Simulation summary

LiUFe4Sb4 (Cmmm); DFT-HSE06; average DOS within approximately ±0.2 eV of the Fermi level 0.264 states/eV per atom; spin polarisation in the vicinity of the Fermi level -20.98 %; highest spin magnetic moment among all atomic sites 2.944 Bohr magnetons
HfTiS2Se2 (P-3m1), biaxially strained by -1% in the (0001) plane; DFT (LDA); average DOS within approximately ±0.2 eV of the Fermi level 0.238 states/eV per atom
tantalum selenide TaSe2 (Fmm2), biaxially strained by +1% in the (010) plane; optB86b-vdW; average DOS within approximately ±0.2 eV of the Fermi level 0.837 states/eV per atom; Fermi-surface average of vF 2.579 10⁵ m/s
TaW4Cr4 intermetallic (I4/mmm), biaxially strained by +2% in the (001) plane; DFT-r2SCAN; average DOS within approximately ±0.2 eV of the Fermi level 0.493 states/eV per atom; mean in-plane stress σ∥ (positive = tensile) 9.875 GPa
niobium vanadium nitride NbVN2 (Pmm2), [010] axis strained uniaxially by +0.5%; DFT-PBEsol; average DOS within approximately ±0.2 eV of the Fermi level 0.136 states/eV per atom; ΔE vs. the undeformed cell 0.375 meV atom⁻¹; axial stress under uniaxial loading (tensile positive) 2.733 GPa
IrAg2CuAl4 intermetallic (P3m1), biaxially strained by +1.5% in the (0001) plane; DFT (LDA); average DOS within approximately ±0.2 eV of the Fermi level 0.238 states/eV per atom
V2Ni7 intermetallic (C2/m), in the unit cell of Ta2Ni7; DFT (LDA); average DOS within approximately ±0.2 eV of the Fermi level 1.127 states/eV per atom
zirconium chromium nitride Zr2CrN (P63/mmc); DFT-r2SCAN (remark: not the ground state); average DOS within approximately ±0.2 eV of the Fermi level 0.607 states/eV per atom; spin polarisation in the vicinity of the Fermi level 21.79 %; highest spin magnetic moment among all atomic sites 3.296 Bohr magnetons
Co5Ge (P-3m1), at 2.5 GPa; DFT-HSE06; average DOS within approximately ±0.2 eV of the Fermi level 0.407 states/eV per atom; spin polarisation in the vicinity of the Fermi level -45.85 %; highest spin magnetic moment among all atomic sites 2.228 Bohr magnetons
Mn5Pt4Au intermetallic (P4/mmm); DFT-r2SCAN (remark: not the ground state); average DOS within approximately ±0.2 eV of the Fermi level 0.301 states/eV per atom; Voigt–Reuss–Hill shear modulus 70.77 GPa; polycrystalline Young's modulus (Hill) 185.8 GPa; C11 264.4 GPa; C12 97.20 GPa; C13 139.3 GPa
Al (Fm-3m); AM05; average DOS within approximately ±0.2 eV of the Fermi level 0.380 states/eV per atom; Fermi-surface average of vF 14.80 10⁵ m/s
LaYNi4Si4 (Cmmm); DFT-PBEsol; average DOS within approximately ±0.2 eV of the Fermi level 0.697 states/eV per atom; Voigt–Reuss–Hill shear modulus 68.41 GPa; polycrystalline Young's modulus (Hill) 176.5 GPa; νH 0.290; isotropic aggregate VP 6.074 km s⁻¹; polycrystalline transverse sound velocity 3.302 km s⁻¹
Fe3Sn2 (R-3m); mBEEF; average DOS within approximately ±0.2 eV of the Fermi level 0.425 states/eV per atom; spin polarisation in the vicinity of the Fermi level -1.81 %; highest spin magnetic moment among all atomic sites 2.390 Bohr magnetons; vs lab value: ordered moment 2.02 μB (rhombohedral, for Fe, 4.2 K)
yttrium tin carbide Y2SnC (P63/mmc), uniaxial [11-20] strain of -3.6%, laterally clamped; TM; average DOS within approximately ±0.2 eV of the Fermi level 0.373 states/eV per atom
CoSc2O (R-3m), -3% uniaxial strain along [0001]; AM05; average DOS within approximately ±0.2 eV of the Fermi level 0.670 states/eV per atom; Fermi-surface average of vF 3.246 10⁵ m/s
TiCoNiCu intermetallic (Pmmm); HSEsol; average DOS within approximately ±0.2 eV of the Fermi level 0.138 states/eV per atom; Voigt–Reuss–Hill shear modulus 99.27 GPa; polycrystalline Young's modulus (Hill) 258.6 GPa; νH 0.303; isotropic aggregate VP 6.428 km s⁻¹; polycrystalline transverse sound velocity 3.420 km s⁻¹
Ba2PtCuAl4 intermetallic (Amm2); DFT-HSE06; average DOS within approximately ±0.2 eV of the Fermi level 0.403 states/eV per atom
Mo3Al intermetallic (Fm-3m), in the unit cell of Fe3Al; DFT-r2SCAN; average DOS within approximately ±0.2 eV of the Fermi level 0.537 states/eV per atom; Fermi-surface average of vF 6.195 10⁵ m/s
Cr3Fe5 (Cmmm), +2% biaxial strain in the (001) plane; DFT-PBEsol (remark: doubtful); average DOS within approximately ±0.2 eV of the Fermi level 1.125 states/eV per atom; spin polarisation in the vicinity of the Fermi level -20.00 %; highest spin magnetic moment among all atomic sites 1.116 Bohr magnetons; ΔE vs. the undeformed cell 7.149 meV atom⁻¹; mean in-plane stress σ∥ (positive = tensile) 5.231 GPa
A15 Ti3Sb; DFT-r2SCAN; average DOS within approximately ±0.2 eV of the Fermi level 1.598 states/eV per atom
D022 NbPd3 (I4/mmm), at 2 gigapascals; DFT-r2SCAN; average DOS within approximately ±0.2 eV of the Fermi level 0.450 states/eV per atom; Fermi-surface average of vF 4.765 10⁵ m/s
yttrium iridium phosphide YIr2P2 (P4/nmm); DFT-HSE06; average DOS within approximately ±0.2 eV of the Fermi level 0.256 states/eV per atom
Sc4RhCo2Hg intermetallic (R-3m), (0001) biaxial strain, ε∥ = +2.4%, ε⊥ = 0; DFT-r2SCAN; average DOS within approximately ±0.2 eV of the Fermi level 0.643 states/eV per atom; spin polarisation in the vicinity of the Fermi level -5.30 %; highest spin magnetic moment among all atomic sites 1.697 Bohr magnetons
hexagonal MnFeGe; DFT-r2SCAN; average DOS within approximately ±0.2 eV of the Fermi level 0.916 states/eV per atom; spin polarisation in the vicinity of the Fermi level -62.85 %; highest spin magnetic moment among all atomic sites 3.567 Bohr magnetons
Ti3MoGa2 intermetallic (Cmmm); DFT-r2SCAN; average DOS within approximately ±0.2 eV of the Fermi level 0.355 states/eV per atom; Voigt–Reuss–Hill shear modulus 72.71 GPa; polycrystalline Young's modulus (Hill) 187.5 GPa; νH 0.290; isotropic aggregate VP 6.041 km s⁻¹; polycrystalline transverse sound velocity 3.287 km s⁻¹
silver iron sulfide AgFeS2 (P63/mmc); WC; average DOS within approximately ±0.2 eV of the Fermi level 0.934 states/eV per atom; spin polarisation in the vicinity of the Fermi level -91.74 %; highest spin magnetic moment among all atomic sites 0.861 Bohr magnetons
Mo7Cu intermetallic (I4/mmm); DFT-PBEsol; average DOS within approximately ±0.2 eV of the Fermi level 0.897 states/eV per atom
Sc2Cu2Ga intermetallic (P4/mbm); DFT-PBEsol (remark: doubtful); average DOS within approximately ±0.2 eV of the Fermi level 0.721 states/eV per atom
strontium rhodium zinc nitride Sr2RhZnN (P4/mmm); vdW-DF-cx; average DOS within approximately ±0.2 eV of the Fermi level 0.432 states/eV per atom
AgCuZn4 (C2/m); DFT-PBEsol; average DOS within approximately ±0.2 eV of the Fermi level 0.201 states/eV per atom
MgMn3Se2Te2 (P3m1), in the unit cell of MgZn3Se2Te2; DFT-PBEsol; average DOS within approximately ±0.2 eV of the Fermi level 0.430 states/eV per atom; spin polarisation in the vicinity of the Fermi level -62.43 %; highest spin magnetic moment among all atomic sites 4.286 Bohr magnetons
BaZrAs2 (P63/mmc), +0.5% biaxial strain in the (10-10) plane; DFT-HSE06; average DOS within approximately ±0.2 eV of the Fermi level 0.101 states/eV per atom